Compound, Symmetry, Case, Functional, Atomic volume [A^3/atom]
C6 Ta4 Ti1 W1, C2/m, "(100) biaxial strain, ε = -2.4%", r²SCAN, 11
Ge3Si5, Cm, -, GFN1-xTB (tight binding), 23